First-principles data

compound & symmetry & system & functional & remark & result \\
\hline
the gas-phase dissociative ionization e⁻ + Fe(cod) → Fe + cod⁺ + 2 e⁻ & - & cod: 1,5-cyclooctadiene & B2GP-PLYP-D3(BJ)//ωB97X-D3(BJ) & not checked against measurements & thermochemical threshold E_th(0 K) 8.96 eV \\
bixbyite In2O3 & Ia-3 & vanadium (V, which isn't a vacancy) on In's site, charge 0, spin 1, on the In site with 6 O at a mean 2.19 Å, about C2 symmetry, nucleus: In with 6 O at 2.18 to 2.22 Å, 3.8 Å from the atom with the most spin, mean of 2 alike & r2SCAN on HSE06 geometries & - & C_Q(¹¹⁵In) 140 MHz; N↑ − N↓ in the atom's Voronoi cell 0.001 electrons \\
an extra Sb atom in amorphous AlN & - & charge +1, Fermi level at mid-gap, mean over cells' lowest sites & PBEsol on r2SCAN geometries & not checked against measurements; a learned potential made the glass; the glass settled further in some cells & incorporation energy with respect to bulk Sb 1.95 eV; solution energy relative to a free antimony atom -1.15 eV \\
amorphous In-Zn-O with In:Zn = 1:5 & - & Zn atom (with a share of the trapped electrons; neighbours O at 1.93, 1.98 and 2.07 Å; nearest metal Zn at 2.43 Å; 1.5 Å from the defect) at an O vacancy (charge 0; the missing O was bonded to 1 In and 3 Zn; nearest metals Zn at 1.3 Å, Zn at 1.5 Å, Zn at 2.1 Å, In at 2.6 Å and In at 3.4 Å) & LAK on r2SCAN geometries & such values missed their lab check; a learned potential made the glass; includes a lasting rearrangement of the glass & zinc-67 quadrupolar coupling C_Q -13.9 MHz; asymmetry η_Q of the quadrupole coupling tensor 0.84 \\
a C vacancy near the interface of SiO2 on the polar faces of 4H-SiC (model 3) & - & 3.2 Å into the 4H-SiC from interface 2, the C face, (000-1), of 4H-SiC against SiO2, at a site bonded to 4 Si & TASK & one site in one model; includes a wider rearrangement of the stack; involves a charge that breaks a bond of the interface's own; the same calculation in HSE06 missed its lab check & Fermi level above the 4H-SiC VBM at which charge states +2 and 0 have equal formation energy 0.93 eV \\
rhombohedral LaAlO3 & - & calcium-vacancy pair (Ca_La–V_O), charge +1, atom: Al with 5 O at 1.77 to 1.87 Å, 2.1 Å from the defect & HSE06 ΔSCF on r2SCAN geometries & such values missed their lab check, which had only other elements & ΔE_B(Al 2p) relative to the perfect crystal 0.20 eV \\
amorphous In-Ga-Zn oxide (In:Ga:Zn = 2:1:2) & - & Zn atom (bonded to 4 O; 3.69 Å from the defect) (the higher in coupling of 2 such) at an O vacancy (charge 0; the missing O was bonded to 1 In and 3 Zn; nearest metals Zn at 1.5 Å, In at 1.9 Å, Zn at 2.3 Å, Zn at 2.5 Å and Zn at 3.7 Å) & r2SCAN meta-GGA & such values missed their lab check; a learned potential made the glass & zinc-67 quadrupolar coupling C_Q 11.9 MHz; asymmetry η_Q of the quadrupole coupling tensor 0.59 \\
4H-SiC & P63mc & Sc on Si's site next to Sc on Si's site, on the quasi-cubic site of Si and the quasi-cubic site of Si, net spin 0 μB at charge 0 and 1 μB at charge -1, in a metastable form at charge -1 & HSE06 + one-dimensional multiphonon theory & the spin is unsure; may be a broken-symmetry spin state; from an extrapolated curve; near or past the s-wave limit, so it only shows fast capture; such values missed their lab check badly, and real capture can be far faster & σ_p (direct multiphonon, 300 K, q = -1) 2e-13 cm²; σ_p (direct multiphonon, 150 K, q = -1) 3.6e-13 cm²; σ_p (direct multiphonon, 450 K, q = -1) 1.4e-13 cm²; nonradiative hole capture coefficient at 300 K, direct multiphonon emission, for a centre initially in charge state -1 1.8e-06 cm³/s; thermal activation energy of σ_p near 300 K, hole capture by the defect in charge state -1 -0.02 eV \\
ordered GeSe0.25S0.75 & P-1 & indium-on-germanium substitution (In_Ge), an ordered alloy, on the 2i site with 3 S neighbours at a mean 2.44 Å, in the growth that favours it most, with chemical potentials relative to the elements of -1.13 eV for In and 0 eV for Ge & r2SCAN+rVV10 with HSE06 band edges & not checked against measurements & formation energy (charge 0, Fermi level at VBM) 0.88 eV; formation energy (charge -1, Fermi level at VBM) 1.49 eV; midgap formation energy 0.68 eV \\
MoI4(ads) → MoI3(ads) + I(ads) on Mo3Si(110) (Si termination, H precoverage 14.8 nm⁻²) & - & 1.35 nm² cell & harmonic transition-state theory on rev-vdW-DF2 & this method missed its lab check on clean surfaces' barriers; the layer rearranges into a higher form than its reference, and a lower one may exist; may be too fast, as any rise to the separated fragments isn't counted & log10 γ (reaction probability per gas-phase collision with the surface, no blocking by the layer, 300 °C) 0.0 \\
P on Si's site with added H near the SiO2/Si(001) interface, model 3 & - & 7.7 Å into the Si from interface 1 & HISS & one site in one model; the passivant doesn't stay bonded at the defect; its depth differs with its charge; the same calculation in HSE06 missed its lab check & E_t − E_v (+2/0), Si 0.50 eV \\
zircon-type ZrSiO4 & - & hydrogen-hydrogen pair (H_i–H_i), charge +1, spin 1/2, about C1 symmetry & r2SCAN on HSE06 geometries & this charge is never the stable one & sum of H atomic spin populations 0.02 electrons; sum of O atomic spin populations 0.21 electrons; sum of Si atomic spin populations 0.02 electrons; sum of Zr atomic spin populations 0.75 electrons \\
alpha-Al2O3 & - & boron-on-oxygen substitution (B_O) & r2SCAN meta-GGA & - & Bader charge of the B atom in charge state +4 1.68 e; Bader charge of the B atom in charge state +3 0.95 e \\
antiparallel bilayer of GaSe-type AlS on GaS in AbbA CbbC stacking & - & sites lettered from the bottom, anions in capitals, strained to a common lattice & optB86b-vdW & not checked against measurements & valence-band maximum (VBM) vs. vacuum above the slab -6.129 eV; energy of the conduction band bottom with the top-side vacuum level set to zero -4.294 eV \\
amorphous Ga-Zn-O with Ga:Zn = 1:1 & - & O atom (bonded to 1 Ga and 3 Zn; 3.03 Å from the defect) at an O vacancy (charge 0; the missing O was bonded to 2 Ga and 2 Zn; nearest metals Ga at 1.2 Å, Ga at 1.6 Å, Zn at 2.4 Å, Zn at 2.4 Å and Zn at 3.4 Å) & HSE06 on r2SCAN geometries & such values missed their lab check; a learned potential made the glass & ¹⁷O quadrupole coupling constant (C_Q) -2.67 MHz \\
a-SiO2, surface OH number density = 4.1 per nm² & - & etch step (*O)2SiF(OH) + HF(g) + HF(g) → (*O)2SiF2 + HF(g) + H2O(g) (HF replacing OH, with a second HF as the proton's relay), at a site where one Si atom starts bonded to F at 1.59, O at 1.59, O at 1.61, O at 1.63 Å, 1.45 nm² cell & ωB97M-V//r2SCAN+rVV10 & r2SCAN+rVV10 missed its lab check on barriers; one patch of a glass that a learned potential made; one site of one small amorphous model; the reference surface relaxed to a lower form; the surface is metastable, as it has a lower form & reverse barrier height referenced to an intermediate 0.94 eV \\
F adatom on Os(0001) & - & - & DFT (PBEsol) & not checked against measurements & adsorption energy relative to the free atom (negative = bound) -4.241 eV \\
the gas-phase dissociative ionization e⁻ + Y(NMe2)2(OH) → Y(NMe2)2⁺ + OH + 2 e⁻ & - & - & CCSD(T)//ωB97X-D3(BJ) & not checked against measurements & thermochemical threshold E_th(0 K) 10.64 eV \\
GeTe & R3m & polar rhombohedral structure, in hydrostatic tension & r2SCAN meta-GGA & not checked against measurements; the functionals may not fail in the same way & theoretical strength in hydrostatic tension at the first true-stress peak 1.70 GPa; mean linear engineering strain corresponding to the ideal strength 4.4 %; ratio of theoretical strength to triaxial modulus 3B 0.021 \\
distorted cubic TaN(100) without adsorbates & - & C atom (bonded to H, 2 C and Pt) of intact adsorbed Pt(MeCp)Me3, coverage 0.65 per nm² & RPBE ΔSCF on r2SCAN+rVV10 geometries & not checked against measurements; the thin slab distorts; the surface is metastable, as it has a lower form; partly dissociated, with a bond stretched by over 18%; the slab is probably too thin, so it may be 0.4 eV off & core-level C 1s binding-energy shift (relative to C bonded to H, 2 C and Pt in gaseous Pt(MeCp)Me3, 1.42, 1.43 and 2.33 Å from its heavy neighbours, after adding the adsorbate-free surface's work function) -1.90 eV \\
hexagonal La2O3 & - & strontium-yttrium pair (Sr_La–Y_La), charge 0, spin 1/2, about C1 symmetry, nucleus: La with 7 O at 2.37 to 2.76 Å, 4.42 Å from the atom with the most spin & PBEsol on HSE06 geometries & a lower, rearranged state exists & N↑ − N↓ in the atom's Voronoi cell 0.003 electrons \\
third saddle point along the aqueous acidic hydrolysis path of the Ge-O bond of Ge(OH)3-OGe(OH)3 (cluster model for GeO2) with H3O⁺ & - & 6 further explicit waters, etchant at 1 mol/L, associative path; at this point: H transfer & ωB97M-V/SMD//B3LYP-D4 & - & bond order (Wiberg) of the Ge–O linkage to the departing fragment 0.40; IAO atomic charge at the Ge centre 1.75 e; partial charge on the leaving oxygen from intrinsic atomic orbital analysis -0.80 e \\
MoF6 adsorbed on Si-terminated tetragonal MoSi2(112) precovered with 3.2 N(CH3)2 per nm² & - & 1.24 nm² cell & optB88-vdW//rev-vdW-DF2 & the same calculation in rev-vdW-DF2 missed its lab check on clean surfaces & adsorption energy, with more negative values meaning stronger binding -2.86 eV \\
hydroxylated MgO(111), with 13.1 bridging OH per nm², after replacing 13.1 OH per nm² by Br & - & reaction OH(surface) + 1/2 Br2(g) → Br(surface) + 1/2 O2(g) + 1/2 H2(g), 0.92 nm² cell & HSE06//r2SCAN+rVV10 & not checked against measurements; a rebuilt layer, which a real surface needn't reach & coverage-averaged reaction energy, 0 → this coverage 2.38 eV \\
pristine Ru(0001) & - & ordered monolayer of the carboxylic acid C12H22O2 (R-COOH → RCOO* + ½ H2, R = undec-10-enyl), 5.29 molecules per nm², 1 per cell & rev-vdW-DF2 & not checked against measurements & energy change per molecule on reaction of the gas with the uncoated surface (negative if energy is released) -2.07 eV; areal reaction energy ΔE/A (uncoated surface and gas as reference, ΔE < 0 favorable) -11.0 eV/nm²; work function of the bare surface 5.35 eV \\
Mn substituting for Co at the coincidence interface of Si-terminated CoSi2(111) with N-terminated wurtzite AlN(000-1) & - & one solute atom per 1.10 nm², matched at 9:13 surface cells, rotated by 13.9°, AlN strained by 0.7% and 0.7% & DFT (PBEsol) & the same calculation in r2SCAN missed its lab check; an idealized interface, with no sites tried inside the AlN; the conductor would break within itself first; includes a transfer of charge that parted faces wouldn't have & Rice-Wang strengthening energy per solute atom (positive = strengthening, negative = embrittling), solute remaining on the AlN surface -0.59 eV \\
amorphous In-Zn-O with In:Zn = 2:1 & - & Zn atom (bonded to 4 O; 3.01 Å from the defect) at interstitial H (charge -1; as H on metal; nearest metals Zn at 1.6 Å, Zn at 2.2 Å, Zn at 2.7 Å, In at 2.8 Å and Zn at 3.0 Å) & HSE06 on r2SCAN geometries & such values missed their lab check; a learned potential made the glass; usually not the lowest form at this charge; includes a lasting rearrangement of the glass & zinc-67 quadrupolar coupling C_Q 16.5 MHz \\
(001) facet of monoclinic ZrO2 hydroxylated to 7.5 bridging OH sites per nm² & - & band of the bend of OH bonded to two Zr (the 3rd highest in wavenumber of 4 such; 3 modes per cell) at the reacting site after the step O-H* + MoO2Cl2 → O-MoO2Cl* + HCl, 1.1 nm² cell & rev-vdW-DF2 & not checked against measurements; the product may have lower forms & I_IR per cell (E ⊥ surface) 23 km/mol \\
monoclinic HfO2 & P21/c & carbon-silicon pair (C_O–Si_Hf), on the O site with 4 Hf neighbours at a mean 2.20 Å, net spin 0 μB at charge +2 and 1 μB at charge +1, in a metastable form at charge +2 & r2SCAN meta-GGA & it has rearranged away from the named sites; one charge is never the lowest (negative U); such energies were too low in their lab check & vertical optical emission energy, conduction band to defect, charge +2 before capture 1.82 eV; optical ionization energy (vertical) for electron detrapping from charge +1 4.16 eV \\
amorphous 1:4:1 indium-gallium-zinc oxide & - & Ga atom (with a share of the trapped electrons; neighbours O at 1.91, 1.92 and 1.95 Å; nearest metal Zn at 2.41 Å; 1.73 Å from the defect) at an O vacancy holding one H (charge -1; as H on metal; the missing O was bonded to 2 Ga and 1 Zn; nearest metals Zn at 1.6 Å, Ga at 1.7 Å, Ga at 1.9 Å, Ga at 3.2 Å and Ga at 3.2 Å) & r2SCAN meta-GGA & not checked against measurements; a learned potential made the glass; metals trap two of the electrons, and in HSE06 such forms are almost never as stable as charge +1; without the cell's charged background, about 0.2 eV higher per unit of positive charge; with the core hole its sign may differ & Ga 1s binding energy shift without final-state effects, relative to the Ga average in the defect-free film 0.02 eV; initial-state ΔBE(Ga 1s) vs. the same atom without the defect -0.38 eV \\
gas-phase ligand-exchange reaction NiCl2 + SiH(CH3)3 → NiHCl + SiCl(CH3)3 & - & - & ωB97X-D3(BJ) & - & r(Ni–H) for the bond formed in the first product 1.52 Å; Mayer bond order of the new Ni-H bond in the first product 0.96; charge on Ni in the first product from Hirshfeld population analysis 0.42 e; r_Si–Cl (new bond in product 2) 2.08 Å; Mayer bond index for the Si-Cl bond formed in the second product 1.09; Hirshfeld charge on Si in the second product 0.39 e \\
amorphous Ga-Zn-O with Ga:Zn = 2:1 & - & Ga atom (bonded to 4 O; 2.99 Å from the defect) at interstitial H (charge -1; as a hydroxyl; nearest metals Ga at 2.5 Å, Zn at 2.5 Å, Zn at 2.5 Å, Ga at 3.0 Å and Ga at 3.0 Å) & LAK on r2SCAN geometries & such values missed their lab check; a learned potential made the glass; metals trap two of the electrons; includes a lasting rearrangement of the glass & ⁷¹Ga quadrupole coupling constant (C_Q) -16.4 MHz \\